Computed values

formula & space group & system & method & result \\
\hline
FePt2Ni9 & P4/mmm, #123 & Ag-for-Pt substitution (Ag_Pt), 1 in 8 & r2SCAN+rVV10 & density of states within about 0.4 eV of the Fermi energy 0.877 states/eV per atom; near-EF spin polarization -65.10 %; total spin magnetic moment of the cell 42.34 μ_B; maximum local spin moment 3.194 μ_B \\
Mg2VO4 & Fd-3m & - & vdW-DF-C09 & density of states within about 0.4 eV of the Fermi energy 0.368 states/eV per atom; near-EF spin polarization 99.84 %; maximum local spin moment 0.946 μ_B \\
PdCuAl2 & P4/mmm, #123 & neutral Cu monovacancy (V_Cu), 32-atom cell & TM & density of states within about 0.4 eV of the Fermi energy 0.221 states/eV per atom \\
Sn6AsP2Se6 & C2/m, #12 & - & OFR2 & density of states within about 0.4 eV of the Fermi energy 0.265 states/eV per atom \\
MgYRh2SnSi & C2/m & - & GGA-PBEsol & density of states within about 0.4 eV of the Fermi energy 0.466 states/eV per atom; ΔE_mix vs. P-3m1 MgYRh2Sn2 and P-3m1 MgYRh2Si2 -19.29 meV per atom \\
Hf3TiSe6Te2 & P2/m, #10 & I-for-Se substitution (I_Se) (next to 3 Hf), 1 in 24 & r2SCAN+D3(BJ) & density of states within about 0.4 eV of the Fermi energy 0.331 states/eV per atom \\
V3Cr & P4/mmm, #123 & Nb-for-vanadium substitution (Nb_V) (14-fold site), 1 in 24 & r2SCAN+SOC & density of states within about 0.4 eV of the Fermi energy 1.314 states/eV per atom \\
Ba4Pt8AsP3 & C222 & - & r2SCAN+D3(BJ) & density of states within about 0.4 eV of the Fermi energy 0.338 states/eV per atom; ΔE_mix vs. I41/amd BaPt2P and I41/amd BaPt2As -4.017 meV per atom \\
Y4N3 & Pm-3m, #221 & C-for-N substitution (C_N), 1 in 24 & r2SCAN+D3(BJ)-ATM & density of states within about 0.4 eV of the Fermi energy 0.325 states/eV per atom \\
La2PdNi3As4 & P-4m2, #115 & neutral Pd on the Ni site (Pd_Ni) (4-fold site), 30-atom cell & r2SCAN+rVV10 & density of states within about 0.4 eV of the Fermi energy 0.442 states/eV per atom \\
In4N3P & P3m1, #156 & neutral N monovacancy (V_N) (site 3 of 3), 32-atom cell & DFT-LDA & density of states within about 0.4 eV of the Fermi energy 0.148 states/eV per atom \\
ZrPd6Zn & P4/mmm, #123 & - & r2SCAN-L & density of states within about 0.4 eV of the Fermi energy 0.606 states/eV per atom \\
Pt13Ag3 & P-6m2, #187 & Au-for-Pt substitution (Au_Pt) (next to 2 Ag and 10 Pt), 1 in 26 & GGA-PBEsol & density of states within about 0.4 eV of the Fermi energy 1.069 states/eV per atom \\
TaNbW14 & Cmmm & neutral Ta-on-W antisite (site 2 of 6), 32-atom cell & SG4 & density of states within about 0.4 eV of the Fermi energy 0.399 states/eV per atom \\
La2Au3GaAl4 & C222, #21 & Ba-for-La substitution (Ba_La), 1 in 6 & GGA-PBEsol & density of states within about 0.4 eV of the Fermi energy 0.475 states/eV per atom \\
Ba3Pb5 & Cmcm, #63 & Ga-for-Pb substitution (Ga_Pb) (11-fold site), 1 in 20 & DFT-LDA & density of states within about 0.4 eV of the Fermi energy 0.487 states/eV per atom \\